Computed values

When bulk HfS2 (P-3m1) is measured, the band gap is 1.96 eV. rev-vdW-DF2 predicts that a sheet of 1T-HfS2 (P-3m1) (3 layers) has a calculated band gap of 1.23 eV.

PBEsol predicts that rhombohedral CdSnO₃ has a volume of 13.1 Å³ per atom.